Calculations on silver replacing silicon in beta-Si3N4 (P63/m) (charge -3, atom: N with 2 Si at 1.62 Å and 1 Ag at 2.24 Å, 2.2 Å from the defect) with r2SCAN yield a Bader charge of N (ground state) of -2.19 e and a change in the Bader charge of N (from the perfect crystal) of 0.12 e.